Crystal	Space group	Theory	Result
MoSiO5	P21/c	r2SCAN+rVV10	volume per atom 13.1 Å³/atom
LaTiVO6	P-1	r2SCAN meta-GGA	volume per atom 12.7 Å³/atom
Mg2Cd3S5	Imm2	an optimally tuned hybrid with spin-orbit coupling	theoretical E_gap 3.63 eV
N3Nb2	P-4m2	r2SCAN+rVV10	volume per atom 10.2 Å³/atom